Computed values

crystal  system  method  remark  result
OH-terminated α-cristobalite SiO₂(101) with 4.9 OH nm⁻² as single silanols  reaction In-O-H* + AlMe3 → In-O-AlMe2* + CH4 (next cycle's ligand exchange; following O-H* + InMe3 → O-InMe2* + CH4 and then O-InMe2* + H2O → O-InMe(OH)* + CH4 and then O-InMe(OH)* + H2O → O-In(OH)2* + CH4; the grafted In is bonded to one O and one OH of the surface), calculated in a cell of 1.63 square nanometers  r2SCAN+rVV10  not checked against measurements; the starting surface has a lower form  initial-state adsorption energy ΔE_ads (negative if energetically favourable) -1.93 eV; final-state energy with the by-product desorbed, referenced to the isolated reactants -2.27 eV; reaction energy from isolated reactants to adsorbed products (before desorption) -2.49 eV; volatile by-product desorption energy 0.22 eV
amorphous Si₂N₂O with surface concentrations [NH₂] = 1.7 nm⁻², [OH] = 3.4 nm⁻² and [NH] = 3.4 nm⁻²  etch step (*N)(*O)2SiF + HCl(g) → (*N)(*O)SiClF + *OH (HCl breaking the Si-O back bond), at the Si initially bonded to F (1.59 Å), O (1.62 Å), O (1.62 Å) and N (1.70 Å), breaking its 1.62 Å bond, 1.18 nm² cell  HSE06-D3(BJ)//r2SCAN+rVV10  not checked against measurements; a proton is already shared or passed in the adsorbed state; one patch of a glass that a learned potential made; one site of one small amorphous model; the surface is metastable, as it has a lower form  binding energy of the reactant to the surface (negative if bound) -0.72 eV
clean InN(000-1)-2×2 with In adatoms  reaction GaCl3(g) → GaCl2* + Cl* (dissociative adsorption; GaCl2 goes to the In adatom and Cl to the N rest atom) at an adatom and the nearest rest atom (bare In and bare N), 1.30 nm² cell  RPBE//r2SCAN+rVV10  not checked against measurements  binding energy before reaction (negative if bound) -2.71 eV; reaction energy from separated reactants to product -0.11 eV
otherwise H-terminated Si(001)-(2×1)  reaction Ga(C2H5)3(g) → Ga(C2H5)2* + C2H5* (dissociative adsorption) at neighbouring atoms of two dimers in one row (bare Si and bare Si), cell cross-section 2.36 nm² parallel to the surface  rev-vdW-DF2//r2SCAN+rVV10  not checked against measurements  binding energy before reaction (negative if bound) -1.21 eV; reaction energy from separated reactants to product -3.19 eV
Ge(100)-(2×1), with one F on each dimer atom  etch step Br2(g) → Br (on a further Ge and a further Ge) + Br (on the site's own Ge), with the surface's Ge-Ge parted, and Ge-F formed (the first reaction of Br2 near the Ge-Ge back bond of (*Ge)2GeF2; once the site has reacted with 1 F2), 1.28 nm² cell  rev-vdW-DF2//r2SCAN+rVV10  not checked against measurements  binding energy of the reactant to the surface (negative if bound) -0.25 eV; product energy relative to the separated reactants -1.40 eV
pristine GaAs(110)  etch step CHF3(g) → CHF2 (on 1 As) + F (on 1 Ga) (CHF3 breaking its C-F bond), computational cell spanning 1.35 nm² in the surface plane  RPBE//r2SCAN+rVV10  not checked against measurements  binding energy of the reactant to the surface (negative if bound) 0.10 eV; product energy relative to the separated reactants -0.06 eV
GaN(101̄0) with all outermost Ga and N atoms singly capped by F and H respectively  etch step *GaF + *NH + HF(g) → *GaF-F + *NH-H (HF splitting its H-F bond over GaF and NH), computational cell spanning 0.99 nm² in the surface plane  HSE06-D3(BJ)//r2SCAN+rVV10  not checked against measurements  binding energy of the reactant to the surface (negative if bound) -0.54 eV; product energy relative to the separated reactants 0.93 eV
bare Au(111) surface  reaction SiH2Cl2 → SiH2Cl* + Cl* (dissociative adsorption), cell cross-section 1.16 nm² parallel to the surface  rev-vdW-DF2//r2SCAN+rVV10  not checked against measurements  binding energy before reaction (negative if bound) -0.37 eV; reaction energy from separated reactants to product 0.12 eV
β-Si₃N₄(0001) (NH₂: 6.0/nm², NH: 6.0/nm²)  reaction N-H* + ZrCp(NMe2)3 → N-Zr(NMe2)3* + CpH (first ligand exchange), calculated in a cell of 1.50 square nanometers  HSE06-D3(BJ)//r2SCAN+rVV10 with a ωB97M-V cluster correction  not checked against measurements  initial-state adsorption energy ΔE_ads (negative if energetically favourable) -0.84 eV; final-state energy with the by-product desorbed, referenced to the isolated reactants 0.39 eV; reaction energy from isolated reactants to adsorbed products (before desorption) 0.21 eV; volatile by-product desorption energy 0.17 eV
hydroxylated wurtzite-structure ZnO(101̄0) slab with 3.0 on-top OH, 3.0 bridging OH and 3.0 H₂O per nm²  reaction O-H* + Ti(OiPr)4 → O-Ti(OiPr)3* + iPrOH (first ligand exchange), cell cross-section 1.34 nm² parallel to the surface  ωB97M-V//r2SCAN+rVV10  not checked against measurements  binding energy before reaction (negative if bound) -1.61 eV; energy change on going from the separated reactants to the separated products -0.01 eV; E_rxn at the most stable site found (separated products vs. separated reactants) -0.93 eV; reaction energy from separated reactants to adsorbed products, before desorption -1.32 eV; energy of desorption of the gaseous product 1.31 eV
bare W(110) surface  reaction AlCl3 → AlCl2* + Cl* (dissociative adsorption), cell cross-section 1.13 nm² parallel to the surface  r2SCAN+rVV10  not checked against measurements  binding energy before reaction (negative if bound) -2.71 eV; reaction energy from separated reactants to product -2.94 eV; energy of reaction from isolated reactants to product, at the best site identified -3.08 eV
hydroxylated HfO₂(1̄11) (monoclinic) with 2.3 terminal OH, 2.3 bridging OH and 2.3 H₂O per square nanometre  reaction O-H* + SiH3(NiPr2) → O-SiH3* + HNiPr2 (first ligand exchange), cell cross-section 1.31 nm² parallel to the surface  RPBE//r2SCAN+rVV10  not checked against measurements  binding energy before reaction (negative if bound) 0.50 eV; energy change on going from the separated reactants to the separated products 0.49 eV; E_rxn at the most stable site found (separated products vs. separated reactants) -0.59 eV
hydroxylated β-Ga2O3(010), with 5.8 terminal OH and 5.8 bridging OH per nm²  etch step *Ga + *OH + HI(g) → *Ga-I + H2O(g) (HI turning OH into H2O), 1.37 nm² cell  HSE06-D3(BJ)//r2SCAN+rVV10  not checked against measurements  binding energy of the reactant to the surface (negative if bound) -0.46 eV; ΣE(isolated products) − ΣE(isolated reactants) -0.24 eV; reaction energy E_rxn (separated reactants to separated products, best of the sites sampled) -0.93 eV; reaction energy from separated reactants to adsorbed products -1.50 eV
OH- and H-capped Si₀.₅Ge₀.₅(100) (OH on the Si, H on the Ge of each dimer, on alternate sides of the row)  reaction O-H* + SiH3(NiPr2) → O-SiH3* + HNiPr2 (first ligand exchange), cell cross-section 1.22 nm² parallel to the surface  RPBE//r2SCAN+rVV10  not checked against measurements; one random arrangement of the alloy  binding energy before reaction (negative if bound) 0.38 eV; energy change on going from the separated reactants to the separated products -0.70 eV; reaction energy from separated reactants to adsorbed products, before desorption -0.32 eV; energy of desorption of the gaseous product -0.38 eV
ZnF₂(110)  ligand transfer F* + AlCl2(CH3) → Cl* + AlFCl(CH3), which hands Cl to a top Zn atom (originally bonded to 5 F), simulation cell with a 1.65 nm² cross-section parallel to the surface  r2SCAN+rVV10  not checked against measurements  initial-state adsorption energy E_ads (negative values indicate binding) -2.77 eV; energy change of reaction, separated reactants to products after desorption -0.49 eV
H-covered AlN(0001̄) surface  reaction GaCH3(g) + H* → GaH(CH3)* (insertion in a surface bond) at a surface N atom, 75% H coverage of the top-layer atoms, lateral cell area 1.00 nm²  rev-vdW-DF2//r2SCAN+rVV10  not checked against measurements  binding energy before reaction (negative if bound) -1.08 eV; reaction energy from separated reactants to product -1.22 eV